Calculated properties

r²SCAN predicts that La2NiCuZn4 in Amm2, orthorhombic has a distance between the nearest copper and zinc atoms of 2.54 angstrom, a distance between the nearest nickel and zinc atoms of 2.55 angstrom, a distance between the nearest lanthanum and nickel atoms of 2.62 angstrom and a distance between the nearest lanthanum and copper atoms of 2.78 angstrom. r2SCAN+U+rVV10 predicts that beta-TiCl3 has a distance between the nearest titanium and chlorine atoms of 2.43 angstrom. r²SCAN gives MgPd15Cu4 in P4/mmm, tetragonal a distance between the nearest palladium and copper atoms of 2.71 angstrom, a closest Pd–Pd contact distance of 2.71 angstrom and a distance between the nearest magnesium and palladium atoms of 2.73 angstrom. r2SCAN+rVV10 gives CsS3 in P-1, triclinic a closest S–S contact distance of 2.03 angstrom and a distance between the nearest cesium and sulfur atoms of 3.43 angstrom. r²SCAN predicts that Ti2Ta4C3Sb3 in C2/c has a distance between the nearest tantalum and carbon atoms of 2.19 angstrom, a distance between the nearest titanium and carbon atoms of 2.19 angstrom and a distance between the nearest titanium and antimony atoms of 2.84 angstrom. r²SCAN predicts that TaNiPt2 in I4/mmm, tetragonal has a closest Pt–Pt contact distance of 2.72 angstrom and a distance between the nearest tantalum and nickel atoms of 2.72 angstrom. r²SCAN gives K3PaNp2O9 in P-3m1, trigonal a distance between the nearest neptunium and oxygen atoms of 2.14 angstrom, a distance between the nearest protactinium and oxygen atoms of 2.17 angstrom and a distance between the nearest potassium and oxygen atoms of 3.02 angstrom. r²SCAN gives PrBiCu2O2Se2 in P4mm, tetragonal a distance between the nearest bismuth and oxygen atoms of 2.30 angstrom, a distance between the nearest praseodymium and oxygen atoms of 2.39 angstrom and a distance between the nearest copper and selenium atoms of 2.47 angstrom. r2SCAN+rVV10 predicts that C30H28N2O4 in P-1 has a distance between the nearest carbon and hydrogen atoms of 1.08 angstrom, a distance between the nearest carbon and oxygen atoms of 1.21 angstrom, a closest C–C contact distance of 1.38 angstrom and a distance between the nearest carbon and nitrogen atoms of 1.40 angstrom. r²SCAN gives Sn3O(PO4)3 in P21/m, monoclinic a distance between the nearest phosphorus and oxygen atoms of 1.50 angstrom and a distance between the nearest tin and oxygen atoms of 1.99 angstrom. r2SCAN+U gives CuZnP2O7 in P-1, triclinic a distance between the nearest phosphorus and oxygen atoms of 1.50 angstrom, a distance between the nearest copper and oxygen atoms of 1.94 angstrom and a distance between the nearest zinc and oxygen atoms of 2.01 angstrom. r²SCAN predicts that HfTa4Mo5 in P4/mmm, tetragonal has a distance between the nearest tantalum and molybdenum atoms of 2.77 angstrom and a distance between the nearest hafnium and molybdenum atoms of 2.87 angstrom. r²SCAN predicts that Cu2ZnF6 in Pnnm, orthorhombic has a distance between the nearest copper and fluorine atoms of 1.88 angstrom and a distance between the nearest zinc and fluorine atoms of 2.00 angstrom. r²SCAN predicts that VP4 in C2/c, monoclinic has a closest P–P contact distance of 2.18 angstrom and a distance between the nearest vanadium and phosphorus atoms of 2.37 angstrom. r²SCAN gives skutterudite FeSb3 a distance between the nearest iron and antimony atoms of 2.58 angstrom. r²SCAN predicts that Zn8Ga6Al in R-3, rhombohedral has a closest Zn–Zn contact distance of 2.52 angstrom, a distance between the nearest zinc and gallium atoms of 2.54 angstrom and a distance between the nearest zinc and aluminum atoms of 2.58 angstrom.